First-principles data

optB88-vdW//rev-vdW-DF2 gives the reaction Rh(cod)(Cp)* → Rh(cyclo[CH2CH2CHCHCH2CHCHCH])(Cp)* + H* on Rh(211) precovered with 7.9 O per nm² (1.78 nm² cell, cod: 1,5-cyclooctadiene) (remark: the same calculation in rev-vdW-DF2 missed its lab check on clean surfaces' barriers; the surface itself rearranges; the layer rearranges into a higher form than its reference, and a lower one may exist; an adsorbate's ring lies on the surface, and has nearly left its metal; the barrier may be too high, as the path starts above the reactants' lowest state) an energy barrier for the surface reaction from the adsorbed initial state of 1.01 eV. r2SCAN+rVV10//rev-vdW-DF2 gives the reaction Ir(MeCp)(chd)* → Ir(MeCp)* + chd* on Ir(211) precovered with 7.7 NH per nm² (1.82 nm² cell, chd: 1,3-cyclohexadiene) (remark: the same calculation in rev-vdW-DF2 missed its lab check on clean surfaces' barriers; an adsorbate's ring lies on the surface, and has nearly left its metal; the barrier may be far too high, as the path may not begin at the reactant's lowest pose; a lower path may have been missed; DFT didn't follow the whole path) an energy barrier for the surface reaction from the adsorbed initial state of 2.16 eV. optB88-vdW//rev-vdW-DF2 gives N₂H₄(ad) → 2 NH₂(ad) on Mo(321) (CH₂CHCH₂ precoverage: 2.7 nm⁻²) (surface cell area 1.11 nm²) (remark: the same calculation in rev-vdW-DF2 missed its lab check on clean surfaces' barriers; the layer rearranges into a higher form than its reference, and a lower one may exist) an energy barrier for the surface reaction from the adsorbed initial state of 0.08 eV. RPBE//rev-vdW-DF2 predicts that the dissociation of Ru(acac)3* into Ru(acac)2* and acac* on Ru(0001) with 15.7 preadsorbed Zn atoms per nm² (1.59 nm² cell, acac: acetylacetonate) (remark: DFT didn't follow the whole path; the reactant is unbound in this method, so this means little) has an energy barrier for the surface reaction from the adsorbed initial state of 2.62 eV.